Computed values

Calculations on the reaction PH3(g) + CH3* → PH2* + CH4(g) (exchange with a surface group; the molecule's H atom bonds to the surface group's C atom, and the rest of the molecule stays on the surface) at a surface In atom at the trench's edge on otherwise clean (001) surface of InAs in the β2(2×4) structure (adjacent As-H group, surface supercell of 2.96 nm²) with transition-state theory on r²SCAN+rVV10 (remark: not checked against measurements) yield a log10 of the number of barrier crossings per second per free site from the gas at 1 Torr, 400 °C of -1.6, a log10 of the number of barrier crossings per second per free site from the gas at 1 Torr, 550 °C of -0.9, a log10 of the number of barrier crossings per second per free site from the gas at 1 Torr, 700 °C of -0.4, a log10 of the rate constant in s⁻¹ from the adsorbed state at 400 °C of 4.1, a log10 of the rate constant in s⁻¹ from the adsorbed state at 550 °C of 5.5 and a log10 of the rate constant in s⁻¹ from the adsorbed state at 700 °C of 6.6.